At the DFT-PBEsol level, tetragonal Ba₂RuNbO₆ (No. 139) shows a net magnetic moment μ of 0.10 μB/atom. At the PET-OMat-S (machine-learned potential) level, monoclinic W₅Te₈ (No. 12) ([001] axis strained uniaxially by -1.5%) shows a cell volume per atom of 24.1 Å3/atom. At the DFT-PBEsol level, tetragonal Sr₂ZrPdO₆ (No. 123) (P4/mmm configuration, 67% heteroatomic pairs) shows a density of states within about 0.4 eV of the Fermi energy of 0.364 states/eV per atom and a total energy with respect to the Fm3̄m-ordered phase of 42.94 meV per atom. According to DFT-HSE06, Y4SnPTe2 (Imma) (C2/m order with 62% unlike pairs) has a calculated energy gap of 0.00 eV. At the r²SCAN+D3(BJ) level, rhombohedral TiSe₂ (No. 166) (at p = 2 GPa) shows a unit-cell edge length a of 3.498 Å, a lattice parameter c of 19.22 Å, a theoretical density of 5.035 g/cm^3, a mean nearest-neighbor separation of 2.531 Å, a shortest Se–X distance (X in the first shell) of 2.531 Å and a longest Se bond length in the first coordination shell of 2.531 Å. When TiSe2 (hexagonal, P-3m1) at ambient pressure is measured, the density is 5.26 g/cm³. According to MGGAC, hexagonal Mn₂Sn (No. 189) (ISPIN = 1) has a calculated energy gap of 0.00 eV. At the SevenNet-0 (machine-learned potential) level, Pt7LiCu4 (Pmm2) shows a formation energy per atom of -0.17 eV per atom. According to DFT-r2SCAN, monoclinic HfW₃N₄ (No. 12) has a cell volume per atom of 10.5 Å3/atom. According to MACE-MPA-0 (machine-learned potential), hexagonal Y₃Ni₂MnAl₃ (No. 189) (biaxial ε_∥ = -0.75%, (0001) plane) has a strain energy per atom of 0.426 meV per atom and a half-trace of the in-plane stress tensor (compression negative) of -0.483 GPa. According to r²SCAN+D3(BJ), tetragonal Zr₃Te₂ (No. 139) (biaxial ε_∥ = -1.5%, (001) plane) has an ε_⊥ (normal to the (001) plane) of 1.086 %. According to PET-MAD-S 1.6 (machine-learned potential), Sc2AuTl (P4/mmm) has a cell volume per atom of 21.3 Å3/atom. According to optB88-vdW, alpha-ruthenocene (C₁₀H₁₀Ru) has a m_e* of 1.37 m0. At the DFT (LDA) level, chalcopyrite AgGaS₂ shows a m_e* of 0.12 m0. According to vdW-DF3-opt1, orthorhombic WCo (No. 51) has a cell volume per atom of 12.8 Å3/atom. At the DFT-PBEsol level, cubic Cu₂MoO₄ (No. 227) shows a m_e* of 1.11 m0. At the PBEsol+D3(BJ) level, triclinic C₃₂H₃₀O₈S₂ (No. 2) shows a calculated energy gap of 0.71 eV.